Within DFT-r2SCAN, La2Cu3Ga2 (No. 12) is found to have a quadrupole coupling size (Ga) of 14.8 MHz and a highest NQR line (Ga) of 7.47 MHz.